DFT results

θ-CuAl2 symmetric tilt grain boundary (101)[010] with substitutional Cl on Cu sites (solute coverage of 1.08 nm⁻²) was studied in RPBE (remark: not checked against measurements; a lower structure of the clean boundary exists), where its segregation energy relative to the equivalent site in bulk CuAl2 (negative if bound), most stable site equals -1.05 eV.